Task: estimate the GGA-PBE result for TiVO₄ [Pmn2₁].
Answer: largest on-site spin moment 0.731 μB and energy difference ΔE with respect to the Cm phase 29.00 meV per atom